Computed values

C10H19Br2N3 (P21, #4) / r2SCAN+rVV10 shifted to the HSE06 gap / n(589 nm) at 23° from c: 1.68 / refractive index at 589 nm for light polarized along b: 1.71 / principal refractive index at 589 nm (33° from a): 1.76
RbMgRuCl6 (P312, #149) / r2SCAN+rVV10 shifted to the HSE06 gap / ordinary-ray index of refraction at a wavelength of 589 nm: 1.86 / index of refraction for c-polarized light (589 nm): 1.79
Lu2NBr3 (C2/m) / r2SCAN+rVV10 shifted to the HSE06 gap / principal refractive index at 589 nm (21° from a): 2.11 / refractive index at 589 nm for light polarized along b: 2.14 / n(589 nm) at 54° from c: 2.19
Tl2Ca(CO3)2 (R-3m) / r2SCAN+rVV10 shifted to the HSE06 gap / ordinary-ray index of refraction at a wavelength of 589 nm: 2.06 / index of refraction for c-polarized light (589 nm): 1.84
KLi2LaCl6 (R3, #146) / r2SCAN+rVV10 shifted to the HSE06 gap / ordinary-ray index of refraction at a wavelength of 589 nm: 1.72 / index of refraction for c-polarized light (589 nm): 1.71
IrSeBr (P3m1, #156) / r2SCAN+rVV10 shifted to the HSE06 gap / ordinary-ray index of refraction at a wavelength of 589 nm: 3.67 / index of refraction for c-polarized light (589 nm): 3.13
CsKZnSn (P21/m) / r2SCAN shifted to the HSE06 gap / principal refractive index at 589 nm (18° from a): 3.46 / refractive index at 589 nm for light polarized along b: 4.21 / n(589 nm) at 39° from c: 4.57
Rb2Pu3O8(SeO3)2 (P-1) / r2SCAN shifted to the HSE06 gap / n(589 nm) at 8° from c: 1.90 / index of refraction at 589 nm along a principal axis tilted 45° from b: 1.97 / principal refractive index at 589 nm (23° from a): 2.03
Ag2CuPSe4 (I-4, #82) / r2SCAN shifted to the HSE06 gap / ordinary-ray index of refraction at a wavelength of 589 nm: 3.70 / index of refraction for c-polarized light (589 nm): 3.79
CdPuO4(OH)2 (P1, #1) / r2SCAN shifted to the HSE06 gap / index of refraction at 589 nm along a principal axis tilted 61° from b: 1.91 / index of refraction at 589 nm along a principal axis tilted 29° from b: 2.27 / n(589 nm) at 37° from c: 2.36
C10H18CuN4O14P4 (P-1, #2) / r2SCAN+rVV10 shifted to the HSE06 gap / principal refractive index at 589 nm (29° from a): 1.58 / n(589 nm) at 14° from c: 1.68 / index of refraction at 589 nm along a principal axis tilted 28° from b: 1.71
Fr3Hg2Cl2F5 (I4/mmm, #139) / r2SCAN+rVV10 shifted to the HSE06 gap / ordinary-ray index of refraction at a wavelength of 589 nm: 1.76 / index of refraction for c-polarized light (589 nm): 1.84